First-principles data

harmonic transition-state theory on RPBE//rev-vdW-DF2 gives ring-opening reaction of cyclo[C(CHCH)CHCHCHCH]* to adsorbed CHCHCHCHCCHCH over Rh(100) a log10 of the forward rate constant in s⁻¹ (200 °C) of 2.1, a log10 of the forward rate constant in s⁻¹ (300 °C) of 4.1, a log10 of the forward rate constant in s⁻¹ (400 °C) of 5.4 and a log10 of the backward rate constant in s⁻¹ (300 °C) of 7.4.